Relaxed structures from a DFT study of the reaction O-H* + SiH3(NiPr2) → O-SiH3* + HNiPr2 (first ligand exchange) on hydroxylated rutile SnO2(110), with 4.7 terminal OH and 4.7 bridging OH per nm²

They can include metastable forms and reference structures, such as a clean host or a free molecule. Learned potentials proposed many of the starting structures, and made any amorphous part.

A slab (C6H41NO108SiSn48), relaxed in r2SCAN+rVV10 with the first 90 atoms held:
205
Lattice="11.7086 0 0 4.0184 10.9974 0 0 0 32.5" pbc="T T F"
H 0.828 0.143 6.004
H 3.453 1.976 6.006
H 6.062 3.806 6
H 8.692 5.643 6.003
H 11.317 7.475 6.007
H 13.927 9.304 6.001
O 2.922 1.295 6.444
O 5.537 3.125 6.444
O 8.164 4.962 6.444
O 10.786 6.794 6.445
O 13.402 8.622 6.445
O 4.319 10.459 6.444
H 6.565 1.755 6.693
H 9.187 3.588 6.692
H 11.807 5.422 6.694
H 2.718 7.256 6.695
H 5.341 9.089 6.694
H 7.963 10.921 6.693
O 7.095 1.01 7.107
O 9.716 2.843 7.107
O 12.337 4.676 7.109
O 3.249 6.51 7.108
O 5.871 8.343 7.108
O 8.492 10.176 7.108
O 9.669 0.12 8.24
O 12.29 1.953 8.241
O 3.202 3.786 8.242
O 5.824 5.619 8.24
O 8.445 7.452 8.241
O 11.066 9.284 8.242
Sn 2.659 1.777 8.392
Sn 5.279 3.61 8.392
Sn 7.901 5.443 8.391
Sn 10.522 7.275 8.392
Sn 13.143 9.109 8.392
Sn 4.056 10.942 8.392
Sn 8.5 1.793 8.464
Sn 11.122 3.626 8.466
Sn 2.034 5.459 8.466
Sn 4.655 7.292 8.465
Sn 7.277 9.125 8.466
Sn 9.898 10.958 8.466
O 4.719 1.633 8.638
O 7.339 3.466 8.635
O 9.961 5.299 8.638
O 12.582 7.132 8.639
O 3.494 8.965 8.635
O 6.116 10.798 8.637
O 7.262 0.776 9.745
O 9.883 2.609 9.745
O 12.504 4.442 9.746
O 3.417 6.274 9.745
O 6.038 8.107 9.745
O 8.659 9.94 9.746
O 11.658 0.071 10.449
O 2.571 1.904 10.45
O 5.192 3.738 10.449
O 7.813 5.571 10.449
O 10.434 7.403 10.45
O 13.055 9.236 10.45
Sn 1.314 0.911 11.747
O 5.114 1.058 11.712
Sn 3.936 2.744 11.747
O 7.735 2.891 11.712
Sn 6.556 4.577 11.747
O 10.356 4.724 11.713
Sn 9.178 6.41 11.747
O 12.977 6.557 11.713
Sn 11.799 8.243 11.747
O 3.89 8.39 11.713
Sn 14.42 10.076 11.748
O 6.511 10.223 11.714
Sn 7.173 0.905 11.802
Sn 9.794 2.737 11.802
Sn 12.415 4.57 11.802
Sn 3.328 6.403 11.802
Sn 5.949 8.236 11.802
Sn 8.57 10.069 11.803
O 9.226 0.759 11.857
O 11.847 2.592 11.857
O 2.76 4.425 11.858
O 5.381 6.258 11.858
O 8.002 8.091 11.858
O 10.623 9.924 11.857
O 2.657 1.782 13.054
O 5.278 3.615 13.054
O 7.899 5.448 13.054
O 10.52 7.281 13.055
O 13.141 9.114 13.055
O 4.054 10.947 13.054
O 7.122 0.977 13.848
O 9.744 2.809 13.849
O 12.364 4.642 13.849
O 3.277 6.475 13.848
O 5.898 8.309 13.848
O 8.519 10.142 13.849
O 9.641 0.165 15.046
O 12.263 1.998 15.045
O 3.175 3.831 15.046
O 5.797 5.664 15.045
O 8.417 7.496 15.045
O 11.038 9.329 15.046
Sn 11.694 0.02 15.099
Sn 2.607 1.853 15.099
Sn 5.228 3.686 15.1
Sn 7.849 5.519 15.101
Sn 10.47 7.351 15.101
Sn 13.091 9.184 15.099
Sn 5.844 0.013 15.155
O 4.666 1.699 15.192
Sn 8.466 1.846 15.156
O 7.288 3.532 15.192
Sn 11.086 3.679 15.155
O 9.908 5.364 15.193
Sn 13.707 5.512 15.155
O 12.529 7.197 15.192
Sn 4.621 7.345 15.154
O 3.442 9.031 15.192
Sn 7.242 9.178 15.155
O 6.063 10.864 15.193
O 7.211 0.85 16.453
O 9.833 2.683 16.456
O 12.452 4.515 16.454
O 3.367 6.348 16.451
O 5.986 8.183 16.454
O 8.607 10.014 16.454
O 11.606 0.15 17.155
O 2.518 1.982 17.155
O 5.141 3.815 17.157
O 7.762 5.646 17.16
O 10.379 7.477 17.158
O 13.001 9.311 17.155
O 5.062 1.12 18.261
O 7.683 2.953 18.264
O 10.306 4.786 18.275
O 12.926 6.621 18.258
O 3.838 8.452 18.263
O 6.461 10.285 18.27
Sn 1.283 0.962 18.431
Sn 3.904 2.795 18.434
Sn 6.523 4.627 18.439
Sn 9.144 6.459 18.441
Sn 11.764 8.292 18.435
Sn 14.385 10.125 18.43
Sn 7.121 0.977 18.509
Sn 9.743 2.809 18.514
Sn 12.365 4.644 18.511
Sn 3.277 6.475 18.507
Sn 5.898 8.308 18.51
Sn 8.521 10.141 18.511
O 9.199 0.799 18.668
O 11.822 2.634 18.675
O 2.734 4.467 18.662
O 5.354 6.301 18.666
O 7.973 8.133 18.67
O 10.598 9.966 18.662
O 2.687 1.746 19.793
O 5.307 3.575 19.796
O 7.93 5.405 19.798
O 10.55 7.245 19.796
O 13.173 9.073 19.794
O 4.09 10.899 19.787
H 3.217 1.001 20.209
H 5.838 2.828 20.206
H 8.458 4.657 20.211
H 11.083 6.5 20.21
H 13.707 8.319 20.194
H 4.622 10.14 20.187
O 6.854 1.46 20.456
O 9.473 3.278 20.462
O 12.127 5.157 20.455
O 3.007 6.96 20.455
O 5.619 8.797 20.459
O 8.272 10.634 20.459
H 6.322 0.781 20.895
H 8.941 2.593 20.894
H 11.659 4.464 20.941
H 2.459 6.288 20.885
H 5.078 8.124 20.897
H 7.755 9.958 20.918
H 12.007 2.285 21.702
H 11.235 0.405 22.05
H 1.739 0.106 22.113
H 8.82 0.141 22.109
H 14.389 9.11 22.311
H 1.633 3.222 22.367
C 12.436 2.671 22.631
H 3.015 1.147 22.75
H 9.278 1.667 22.9
C 10.791 0.126 23.006
C 2.111 0.595 23.017
C 9.334 0.578 22.969
H 11.719 3.36 23.082
H 4.247 9.28 23.126
C 14.913 9.604 23.134
C 1.056 1.538 23.602
H 6.397 10.815 23.735
H 8.801 0.274 23.873
N 11.555 0.832 24.045
H 14.457 9.257 24.066
H 1.487 1.997 24.5
Si 11.388 0.487 25.721
H 9.991 0.075 26.001
H 4.588 10.397 26.23
H 11.727 1.715 26.483

A slab (C6H41NO108SiSn48), relaxed in r2SCAN+rVV10 with the first 90 atoms held:
205
Lattice="11.7086 0 0 4.0184 10.9974 0 0 0 32.5" pbc="T T F"
H 0.828 0.143 6.004
H 3.453 1.976 6.006
H 6.062 3.806 6
H 8.692 5.643 6.003
H 11.317 7.475 6.007
H 13.927 9.304 6.001
O 2.922 1.295 6.444
O 5.537 3.125 6.444
O 8.164 4.962 6.444
O 10.786 6.794 6.445
O 13.402 8.622 6.445
O 4.319 10.459 6.444
H 6.565 1.755 6.693
H 9.187 3.588 6.692
H 11.807 5.422 6.694
H 2.718 7.256 6.695
H 5.341 9.089 6.694
H 7.963 10.921 6.693
O 7.095 1.01 7.107
O 9.716 2.843 7.107
O 12.337 4.676 7.109
O 3.249 6.51 7.108
O 5.871 8.343 7.108
O 8.492 10.176 7.108
O 9.669 0.12 8.24
O 12.29 1.953 8.241
O 3.202 3.786 8.242
O 5.824 5.619 8.24
O 8.445 7.452 8.241
O 11.066 9.284 8.242
Sn 2.659 1.777 8.392
Sn 5.279 3.61 8.392
Sn 7.901 5.443 8.391
Sn 10.522 7.275 8.392
Sn 13.143 9.109 8.392
Sn 4.056 10.942 8.392
Sn 8.5 1.793 8.464
Sn 11.122 3.626 8.466
Sn 2.034 5.459 8.466
Sn 4.655 7.292 8.465
Sn 7.277 9.125 8.466
Sn 9.898 10.958 8.466
O 4.719 1.633 8.638
O 7.339 3.466 8.635
O 9.961 5.299 8.638
O 12.582 7.132 8.639
O 3.494 8.965 8.635
O 6.116 10.798 8.637
O 7.262 0.776 9.745
O 9.883 2.609 9.745
O 12.504 4.442 9.746
O 3.417 6.274 9.745
O 6.038 8.107 9.745
O 8.659 9.94 9.746
O 11.658 0.071 10.449
O 2.571 1.904 10.45
O 5.192 3.738 10.449
O 7.813 5.571 10.449
O 10.434 7.403 10.45
O 13.055 9.236 10.45
Sn 1.314 0.911 11.747
O 5.114 1.058 11.712
Sn 3.936 2.744 11.747
O 7.735 2.891 11.712
Sn 6.556 4.577 11.747
O 10.356 4.724 11.713
Sn 9.178 6.41 11.747
O 12.977 6.557 11.713
Sn 11.799 8.243 11.747
O 3.89 8.39 11.713
Sn 14.42 10.076 11.748
O 6.511 10.223 11.714
Sn 7.173 0.905 11.802
Sn 9.794 2.737 11.802
Sn 12.415 4.57 11.802
Sn 3.328 6.403 11.802
Sn 5.949 8.236 11.802
Sn 8.57 10.069 11.803
O 9.226 0.759 11.857
O 11.847 2.592 11.857
O 2.76 4.425 11.858
O 5.381 6.258 11.858
O 8.002 8.091 11.858
O 10.623 9.924 11.857
O 2.657 1.782 13.054
O 5.278 3.615 13.054
O 7.899 5.448 13.054
O 10.52 7.281 13.055
O 13.141 9.114 13.055
O 4.054 10.947 13.054
O 7.122 0.977 13.848
O 9.744 2.81 13.848
O 12.365 4.643 13.849
O 3.277 6.475 13.849
O 5.898 8.308 13.849
O 8.519 10.141 13.849
O 9.642 0.166 15.045
O 12.262 1.998 15.044
O 3.175 3.831 15.045
O 5.796 5.664 15.045
O 8.417 7.496 15.045
O 11.038 9.329 15.045
Sn 11.695 0.02 15.1
Sn 2.607 1.853 15.1
Sn 5.228 3.686 15.1
Sn 7.849 5.519 15.1
Sn 10.47 7.352 15.1
Sn 13.091 9.185 15.099
Sn 5.844 0.014 15.154
O 4.666 1.7 15.191
Sn 8.466 1.847 15.154
O 7.287 3.532 15.191
Sn 11.087 3.679 15.155
O 9.908 5.365 15.192
Sn 13.708 5.512 15.155
O 12.529 7.198 15.192
Sn 4.621 7.345 15.156
O 3.442 9.031 15.192
Sn 7.241 9.178 15.156
O 6.063 10.864 15.192
O 7.211 0.851 16.451
O 9.832 2.684 16.454
O 12.452 4.516 16.454
O 3.365 6.35 16.454
O 5.985 8.184 16.455
O 8.608 10.014 16.452
O 11.607 0.148 17.156
O 2.516 1.982 17.157
O 5.14 3.815 17.156
O 7.761 5.645 17.158
O 10.382 7.477 17.157
O 13.003 9.31 17.154
O 5.063 1.122 18.256
O 7.684 2.955 18.265
O 10.305 4.786 18.274
O 12.926 6.618 18.266
O 3.838 8.452 18.267
O 6.461 10.287 18.27
Sn 1.281 0.961 18.437
Sn 3.903 2.794 18.434
Sn 6.522 4.628 18.437
Sn 9.143 6.461 18.438
Sn 11.765 8.291 18.434
Sn 14.386 10.124 18.431
Sn 7.121 0.978 18.506
Sn 9.743 2.81 18.511
Sn 12.366 4.642 18.51
Sn 3.278 6.475 18.511
Sn 5.898 8.311 18.514
Sn 8.522 10.141 18.509
O 9.198 0.8 18.662
O 11.82 2.635 18.673
O 2.734 4.467 18.664
O 5.354 6.302 18.667
O 7.976 8.134 18.663
O 10.6 9.967 18.661
O 2.691 1.742 19.794
O 5.307 3.577 19.794
O 7.927 5.411 19.797
O 10.551 7.243 19.796
O 13.176 9.065 19.79
O 4.075 10.917 19.788
H 3.224 0.999 20.211
H 5.838 2.828 20.203
H 8.458 4.665 20.208
H 11.08 6.497 20.209
H 13.709 8.315 20.198
H 4.601 10.184 20.225
O 6.852 1.469 20.454
O 9.467 3.282 20.464
O 12.11 5.125 20.462
O 3.008 6.957 20.461
O 5.641 8.802 20.46
O 8.285 10.639 20.453
H 6.316 0.792 20.892
H 8.902 2.614 20.881
H 11.595 4.436 20.905
H 2.472 6.276 20.893
H 5.141 8.115 20.923
H 7.747 9.982 20.917
H 9.603 0.543 21.349
H 1.421 2.311 21.94
H 12.544 10.4 22.142
C 9.309 0.14 22.319
H 14.805 9.623 22.373
H 2.552 0.005 22.54
H 10.746 2.101 22.5
H 8.879 0.943 22.922
C 1.057 2.541 22.942
H 12.593 3.617 23.009
C 14.501 10.463 23.015
N 11.669 0.343 23.125
C 11.474 1.793 23.256
H 5.283 9.139 23.383
Si 5.492 10.603 23.485
H 1.849 2.304 23.66
H 13.259 9.138 24.198
C 14.064 9.861 24.353
C 10.945 2.208 24.631
H 10.842 3.294 24.689
H 9.969 1.77 24.836
H 14.893 9.341 24.837
H 6.016 10.902 24.85
H 13.702 10.63 25.036
H 11.633 1.885 25.417

A slab (C6H41NO108SiSn48), relaxed in r2SCAN+rVV10 with the first 90 atoms held:
205
Lattice="11.7086 0 0 4.0184 10.9974 0 0 0 32.5" pbc="T T F"
H 0.828 0.143 6.004
H 3.453 1.976 6.006
H 6.062 3.806 6
H 8.692 5.643 6.003
H 11.317 7.475 6.007
H 13.927 9.304 6.001
O 2.922 1.295 6.444
O 5.537 3.125 6.444
O 8.164 4.962 6.444
O 10.786 6.794 6.445
O 13.402 8.622 6.445
O 4.319 10.459 6.444
H 6.565 1.755 6.693
H 9.187 3.588 6.692
H 11.807 5.422 6.694
H 2.718 7.256 6.695
H 5.341 9.089 6.694
H 7.963 10.921 6.693
O 7.095 1.01 7.107
O 9.716 2.843 7.107
O 12.337 4.676 7.109
O 3.249 6.51 7.108
O 5.871 8.343 7.108
O 8.492 10.176 7.108
O 9.669 0.12 8.24
O 12.29 1.953 8.241
O 3.202 3.786 8.242
O 5.824 5.619 8.24
O 8.445 7.452 8.241
O 11.066 9.284 8.242
Sn 2.659 1.777 8.392
Sn 5.279 3.61 8.392
Sn 7.901 5.443 8.391
Sn 10.522 7.275 8.392
Sn 13.143 9.109 8.392
Sn 4.056 10.942 8.392
Sn 8.5 1.793 8.464
Sn 11.122 3.626 8.466
Sn 2.034 5.459 8.466
Sn 4.655 7.292 8.465
Sn 7.277 9.125 8.466
Sn 9.898 10.958 8.466
O 4.719 1.633 8.638
O 7.339 3.466 8.635
O 9.961 5.299 8.638
O 12.582 7.132 8.639
O 3.494 8.965 8.635
O 6.116 10.798 8.637
O 7.262 0.776 9.745
O 9.883 2.609 9.745
O 12.504 4.442 9.746
O 3.417 6.274 9.745
O 6.038 8.107 9.745
O 8.659 9.94 9.746
O 11.658 0.071 10.449
O 2.571 1.904 10.45
O 5.192 3.738 10.449
O 7.813 5.571 10.449
O 10.434 7.403 10.45
O 13.055 9.236 10.45
Sn 1.314 0.911 11.747
O 5.114 1.058 11.712
Sn 3.936 2.744 11.747
O 7.735 2.891 11.712
Sn 6.556 4.577 11.747
O 10.356 4.724 11.713
Sn 9.178 6.41 11.747
O 12.977 6.557 11.713
Sn 11.799 8.243 11.747
O 3.89 8.39 11.713
Sn 14.42 10.076 11.748
O 6.511 10.223 11.714
Sn 7.173 0.905 11.802
Sn 9.794 2.737 11.802
Sn 12.415 4.57 11.802
Sn 3.328 6.403 11.802
Sn 5.949 8.236 11.802
Sn 8.57 10.069 11.803
O 9.226 0.759 11.857
O 11.847 2.592 11.857
O 2.76 4.425 11.858
O 5.381 6.258 11.858
O 8.002 8.091 11.858
O 10.623 9.924 11.857
O 2.657 1.782 13.054
O 5.278 3.615 13.054
O 7.899 5.448 13.054
O 10.52 7.281 13.055
O 13.141 9.114 13.055
O 4.054 10.947 13.054
O 7.122 0.977 13.847
O 9.742 2.81 13.847
O 12.365 4.643 13.847
O 3.278 6.475 13.849
O 5.899 8.308 13.85
O 8.518 10.139 13.848
O 9.642 0.165 15.042
O 12.261 1.997 15.042
O 3.175 3.832 15.044
O 5.797 5.663 15.042
O 8.416 7.496 15.046
O 11.041 9.33 15.045
Sn 11.694 0.019 15.102
Sn 2.606 1.853 15.098
Sn 5.228 3.686 15.099
Sn 7.849 5.518 15.1
Sn 10.47 7.352 15.099
Sn 13.093 9.185 15.102
Sn 5.845 0.013 15.152
O 4.666 1.699 15.19
Sn 8.466 1.846 15.154
O 7.288 3.531 15.191
Sn 11.086 3.678 15.151
O 9.908 5.365 15.192
Sn 13.709 5.513 15.155
O 12.53 7.198 15.19
Sn 4.622 7.345 15.156
O 3.443 9.03 15.193
Sn 7.239 9.177 15.16
O 6.062 10.863 15.188
O 12.451 4.514 16.447
O 8.614 10.01 16.448
O 7.213 0.849 16.451
O 9.831 2.685 16.453
O 3.367 6.353 16.456
O 5.984 8.177 16.461
O 11.601 0.145 17.159
O 2.513 1.982 17.151
O 5.14 3.82 17.154
O 7.758 5.644 17.159
O 10.381 7.479 17.155
O 13.012 9.311 17.16
O 5.065 1.123 18.248
O 12.917 6.617 18.244
O 6.462 10.288 18.228
O 7.684 2.954 18.269
O 10.305 4.787 18.273
O 3.844 8.45 18.299
Sn 1.282 0.958 18.434
Sn 3.9 2.792 18.425
Sn 6.521 4.627 18.439
Sn 9.145 6.461 18.433
Sn 11.765 8.294 18.432
Sn 14.389 10.125 18.449
Sn 7.121 0.976 18.507
Sn 9.745 2.808 18.51
Sn 12.366 4.641 18.499
Sn 3.273 6.475 18.513
Sn 5.901 8.31 18.526
Sn 8.517 10.145 18.502
O 2.731 4.464 18.648
O 9.198 0.801 18.67
O 11.82 2.635 18.662
O 5.353 6.302 18.693
O 7.98 8.132 18.661
O 10.596 9.967 18.66
O 2.689 1.744 19.788
O 5.305 3.564 19.785
O 7.933 5.409 19.798
O 10.549 7.244 19.795
O 13.169 9.068 19.799
O 4.09 10.912 19.798
H 3.227 0.996 20.195
H 5.834 2.815 20.196
H 8.466 4.658 20.201
H 11.08 6.5 20.205
H 13.692 8.308 20.204
H 4.644 10.173 20.208
O 5.725 8.917 20.439
O 8.259 10.643 20.444
O 6.849 1.456 20.458
O 9.476 3.289 20.461
O 12.128 5.131 20.454
O 2.921 6.894 20.457
H 2.298 6.232 20.799
H 6.309 0.777 20.887
H 8.944 2.604 20.892
H 11.623 4.444 20.91
H 7.681 9.986 20.861
H 5.466 8.307 21.165
H 5.191 5.725 21.462
H 6.472 4.726 22.157
H 7.176 7.014 22.241
H 3.371 9.225 22.201
C 5.721 5.484 22.385
H 3.714 6.842 22.819
H 5.604 10.536 22.86
C 6.414 6.705 22.968
H 7.658 9.274 23.028
H 5.009 5.04 23.084
N 5.494 7.874 23.081
C 3.243 8.862 23.222
H 13.898 8.621 23.368
C 4.092 7.623 23.481
Si 6.259 9.377 23.512
H 15.196 9.677 23.91
H 7.895 5.578 24.062
C 7.152 6.353 24.262
H 7.682 7.218 24.669
C 3.925 7.161 24.929
H 6.475 5.98 25.03
H 6.297 9.659 24.976
H 4.377 6.185 25.098
H 2.863 7.08 25.175
H 4.38 7.873 25.622

A slab (C6H41NO108SiSn48), relaxed in r2SCAN+rVV10 with the first 90 atoms held:
205
Lattice="11.7086 0 0 4.0184 10.9974 0 0 0 32.5" pbc="T T F"
H 0.828 0.143 6.003
H 3.453 1.976 6.006
H 6.062 3.806 6
H 8.692 5.643 6.003
H 11.317 7.475 6.007
H 13.927 9.304 6.001
O 2.922 1.295 6.444
O 5.537 3.125 6.444
O 8.164 4.962 6.444
O 10.786 6.794 6.445
O 13.402 8.622 6.445
O 4.319 10.459 6.444
H 6.565 1.755 6.693
H 9.187 3.588 6.692
H 11.807 5.422 6.694
H 2.718 7.256 6.695
H 5.341 9.089 6.694
H 7.963 10.921 6.693
O 7.095 1.01 7.107
O 9.716 2.843 7.107
O 12.337 4.676 7.109
O 3.249 6.51 7.108
O 5.871 8.343 7.108
O 8.492 10.176 7.108
O 9.669 0.12 8.24
O 12.29 1.953 8.241
O 3.202 3.786 8.242
O 5.824 5.618 8.24
O 8.445 7.452 8.241
O 11.066 9.284 8.242
Sn 2.659 1.777 8.392
Sn 5.279 3.61 8.392
Sn 7.901 5.443 8.391
Sn 10.522 7.275 8.392
Sn 13.143 9.109 8.392
Sn 4.056 10.942 8.392
Sn 8.5 1.793 8.464
Sn 11.122 3.626 8.466
Sn 2.034 5.459 8.466
Sn 4.655 7.292 8.465
Sn 7.277 9.125 8.466
Sn 9.898 10.958 8.466
O 4.719 1.633 8.638
O 7.339 3.466 8.635
O 9.961 5.299 8.638
O 12.582 7.132 8.638
O 3.494 8.965 8.635
O 6.116 10.798 8.637
O 7.262 0.776 9.745
O 9.883 2.609 9.745
O 12.504 4.442 9.746
O 3.417 6.274 9.746
O 6.038 8.107 9.745
O 8.659 9.94 9.746
O 11.658 0.071 10.449
O 5.192 3.738 10.449
O 7.813 5.57 10.449
O 2.571 1.904 10.45
O 10.434 7.403 10.45
O 13.056 9.236 10.45
Sn 1.314 0.911 11.747
O 5.114 1.058 11.712
Sn 3.936 2.744 11.747
O 7.735 2.891 11.712
Sn 6.556 4.577 11.747
O 10.356 4.724 11.713
Sn 9.178 6.41 11.747
O 12.977 6.557 11.713
Sn 11.799 8.243 11.747
O 3.89 8.39 11.713
Sn 14.42 10.076 11.748
O 6.511 10.223 11.714
Sn 7.173 0.904 11.802
Sn 9.794 2.737 11.802
Sn 12.415 4.57 11.802
Sn 3.328 6.403 11.802
Sn 5.949 8.236 11.802
Sn 8.57 10.069 11.802
O 9.226 0.759 11.857
O 11.847 2.592 11.857
O 2.76 4.425 11.858
O 5.381 6.258 11.858
O 8.002 8.091 11.858
O 10.623 9.924 11.857
O 2.657 1.782 13.054
O 5.278 3.615 13.054
O 7.899 5.448 13.054
O 10.52 7.28 13.054
O 13.141 9.114 13.054
O 4.054 10.947 13.054
O 7.123 0.978 13.847
O 9.743 2.81 13.847
O 12.366 4.643 13.847
O 3.278 6.475 13.849
O 5.899 8.308 13.849
O 8.518 10.139 13.847
O 9.642 0.165 15.041
O 12.261 1.996 15.043
O 3.176 3.833 15.043
O 5.797 5.663 15.042
O 8.417 7.496 15.045
O 11.041 9.33 15.043
Sn 11.694 0.019 15.103
Sn 2.606 1.853 15.098
Sn 5.228 3.685 15.099
Sn 7.849 5.518 15.099
Sn 10.471 7.352 15.099
Sn 13.093 9.184 15.102
Sn 5.845 0.013 15.15
O 4.666 1.699 15.189
Sn 8.466 1.846 15.155
O 7.288 3.531 15.19
Sn 11.087 3.678 15.151
O 9.908 5.365 15.192
Sn 13.71 5.514 15.158
O 12.53 7.198 15.188
Sn 4.622 7.344 15.157
O 3.443 9.03 15.194
Sn 7.239 9.177 15.16
O 6.062 10.863 15.188
O 12.453 4.512 16.447
O 8.614 10.013 16.446
O 7.213 0.848 16.45
O 9.832 2.685 16.452
O 3.366 6.356 16.459
O 5.984 8.175 16.458
O 11.599 0.146 17.161
O 2.515 1.985 17.151
O 5.139 3.818 17.154
O 7.759 5.642 17.157
O 10.384 7.479 17.153
O 13.01 9.311 17.159
O 12.916 6.617 18.241
O 6.456 10.287 18.219
O 5.066 1.124 18.254
O 7.684 2.953 18.267
O 10.306 4.786 18.27
O 3.85 8.455 18.307
Sn 1.283 0.958 18.433
Sn 3.9 2.793 18.43
Sn 6.521 4.625 18.436
Sn 9.147 6.459 18.429
Sn 11.765 8.295 18.435
Sn 14.386 10.125 18.45
Sn 7.122 0.976 18.506
Sn 9.745 2.808 18.51
Sn 12.367 4.641 18.501
Sn 3.271 6.48 18.52
Sn 5.906 8.309 18.522
Sn 8.515 10.145 18.5
O 7.985 8.131 18.645
O 9.198 0.802 18.667
O 11.821 2.635 18.663
O 2.734 4.467 18.657
O 5.351 6.301 18.689
O 10.592 9.967 18.666
O 2.689 1.741 19.787
O 5.31 3.563 19.787
O 7.929 5.41 19.794
O 10.548 7.243 19.794
O 13.166 9.071 19.796
O 4.085 10.917 19.801
H 3.229 0.985 20.187
H 5.84 2.816 20.2
H 8.461 4.661 20.204
H 11.079 6.498 20.205
H 13.692 8.308 20.203
H 4.612 10.189 20.242
O 5.772 8.894 20.444
O 8.204 10.626 20.44
O 6.862 1.459 20.458
O 9.475 3.292 20.461
O 12.121 5.128 20.455
O 2.898 6.926 20.457
H 2.289 6.257 20.809
H 7.555 9.987 20.784
H 6.346 0.773 20.906
H 8.939 2.611 20.891
H 11.605 4.443 20.904
H 5.714 8.234 21.163
H 5.343 5.917 21.292
H 7.96 7.401 21.615
H 4.35 4.81 22.232
C 5.167 5.531 22.295
H 8.245 8.911 22.501
H 6.058 4.988 22.619
C 8.196 7.823 22.593
H 3.935 9.511 22.701
H 3.861 7.09 22.879
H 9.19 7.476 22.884
H 6.181 10.363 23.11
C 4.798 6.66 23.25
N 5.787 7.765 23.192
Si 5.167 9.355 23.511
C 7.16 7.41 23.632
H 7.187 6.321 23.709
H 3.768 5.379 24.656
C 4.558 6.133 24.665
H 4.806 9.626 24.933
C 7.516 7.978 25.006
H 7.567 9.07 24.977
H 5.456 5.661 25.07
H 4.257 6.934 25.342
H 8.497 7.618 25.322
H 6.784 7.691 25.761
